DFT results

PBE+D3(BJ) predicts that a sheet of WS2 (two layers, parallel, S over S) has an ionization potential (IP) of 5.49 eV. PBE+D3(BJ) gives a sheet of Bi2Se3 (two layers, turned 180°, Se over Se) an ionization potential (IP) of 5.68 eV. DFT-r2SCAN predicts that a sheet of MoSe2 (molybdenum selenide) (bilayer, one layer rotated by 180°, Se directly above Mo) has an ionization potential (IP) of 5.26 eV. DFT (LDA) gives a sheet of ZrSeTe (bilayer, one layer rotated by 180°, Te directly above Zr) (remark: doubtful: the smearing may have much effect on the result) an ionization potential (IP) of 5.64 eV. HSE06@PBE predicts that a sheet of WSe2 (tungsten selenide) (two monolayers stacked with a 180° twist, selenium above selenium) (remark: doubtful: the step to a band edge, which was taken from another method's bands, may not hold here) has an ionization potential (IP) of 5.30 eV. DFT-r2SCAN gives a sheet of WSeTe (two layers, parallel, Te over W) (remark: doubtful) an ionization potential (IP) of 5.45 eV. MS2 gives a sheet of InGaTe2 (two layers, turned 180°, Te over In) (remark: doubtful) an ionization potential (IP) of 5.27 eV. DFT-PBE predicts that a sheet of MoTe2 has an ionization potential (IP) of 4.81 eV. PBE+D3(BJ) gives a sheet of PtSSe (two layers, turned 180°, Se over Pt) (remark: doubtful) an ionization potential (IP) of 5.99 eV. DFT-HSE06 gives a sheet of MgI2 (magnesium iodide) (two monolayers stacked with a 180° twist, iodine above iodine) an ionization potential (IP) of 7.00 eV. HSE06@PBE gives a sheet of PtO2 (platinum oxide) (2L, parallel orientation, O eclipsing O) an ionization potential (IP) of 8.09 eV. PBE+D3(BJ) predicts that a sheet of SnZnSe2 (two layers, turned 180°, Se over Se) (remark: doubtful) has an ionization potential (IP) of 6.15 eV. PBE+D4 gives a sheet of BiSbSe3 (bilayer, parallel stacking, Se above subsurface Se) (remark: doubtful) an ionization potential (IP) of 5.33 eV. DFT (LDA) predicts that a sheet of WTe2 (tungsten telluride) has an ionization potential (IP) of 4.96 eV. DFT-HSE06 gives a sheet of MoSSe (bilayer, parallel stacking, Se above a hollow site) (remark: doubtful) an ionization potential (IP) of 6.18 eV. DFT-PBE gives a sheet of WSSe (two layers, parallel, S over W) (remark: doubtful) an ionization potential (IP) of 4.27 eV.